{"compound": "Ga3La4", "space_group": "I-43d", "method": "r2SCAN", "mass per unit volume [g cm⁻³]": 6.14, "ΔE vs. competing phases [meV atom⁻¹]": 78, "E_coh [eV/atom]": 4.00, "N(EF) [per eV per atom]": 0.88}
{"compound": "NbRuO4", "space_group": "P-421m", "method": "r2SCAN", "mass per unit volume [g cm⁻³]": 6.43, "E_coh [eV/atom]": 6.12}
{"compound": "W3TaNaS8", "space_group": "P63/mmc", "method": "r2SCAN", "mass per unit volume [g cm⁻³]": 6.26, "ΔE vs. competing phases [meV atom⁻¹]": 2, "E_coh [eV/atom]": 5.43}
{"compound": "BeSi12N16", "space_group": "P1", "method": "r2SCAN", "mass per unit volume [g cm⁻³]": 3.22, "E_coh [eV/atom]": 5.83}
{"compound": "AgTaO3 (silver tantalate)", "space_group": "R-3c", "method": "PBEsol", "mass per unit volume [g cm⁻³]": 9.36, "ΔE vs. competing phases [meV atom⁻¹]": 25, "observed": "AgTaO3 (perovskite type): density = 9.244 g/cm³ (X-ray cell volume)"}
{"compound": "Ra4P2S", "space_group": "I-42d", "method": "r2SCAN+rVV10", "mass per unit volume [g cm⁻³]": 6.66, "E_coh [eV/atom]": 3.86}
{"compound": "SnThLi3As3", "space_group": "R-3m", "method": "HSEsol", "mass per unit volume [g cm⁻³]": 5.78, "ΔE vs. competing phases [meV atom⁻¹]": 56}
{"compound": "Cr3N4", "space_group": "P-3m1", "method": "r2SCAN", "mass per unit volume [g cm⁻³]": 5.86, "ΔE vs. competing phases [meV atom⁻¹]": 198, "E_coh [eV/atom]": 4.77, "N(EF) [per eV per atom]": 0.34}
{"compound": "CuPt-ordered Ga2SbAs", "method": "r2SCAN+rVV10", "mass per unit volume [g cm⁻³]": 5.48, "ΔE vs. competing phases [meV atom⁻¹]": 40, "E_coh [eV/atom]": 3.26}
{"compound": "Au5In6Se12I", "space_group": "Fmm2", "method": "HSEsol", "mass per unit volume [g cm⁻³]": 6.56}
{"compound": "Ba4Nb9HO16", "space_group": "P4/nmm", "method": "r2SCAN", "mass per unit volume [g cm⁻³]": 6.76, "ΔE vs. competing phases [meV atom⁻¹]": 32, "E_coh [eV/atom]": 6.48, "N(EF) [per eV per atom]": 0.16}
{"compound": "TaAg3Te2Se2", "space_group": "Cmm2", "method": "r2SCAN", "mass per unit volume [g cm⁻³]": 6.01, "ΔE vs. competing phases [meV atom⁻¹]": 22, "E_coh [eV/atom]": 3.65}
{"compound": "ZrNpC2", "space_group": "R-3m", "system": "ISPIN = 1", "method": "r2SCAN", "mass per unit volume [g cm⁻³]": 10.66, "E_coh [eV/atom]": 6.68, "N(EF) [per eV per atom]": 1.713}
{"compound": "Al3AsP2", "space_group": "Cmc21", "method": "r2SCAN+rVV10", "mass per unit volume [g cm⁻³]": 2.85, "ΔE vs. competing phases [meV atom⁻¹]": 7, "E_coh [eV/atom]": 4.25}
{"compound": "Ca2ScRhO6", "space_group": "P21/c", "method": "r2SCAN", "mass per unit volume [g cm⁻³]": 4.57, "ΔE vs. competing phases [meV atom⁻¹]": 9, "E_coh [eV/atom]": 5.65, "N(EF) [per eV per atom]": 0.35}
{"compound": "LaSbTe", "space_group": "P4/nmm", "method": "LDA", "mass per unit volume [g cm⁻³]": 7.33, "ΔE vs. competing phases [meV atom⁻¹]": -92, "N(EF) [per eV per atom]": 0.21}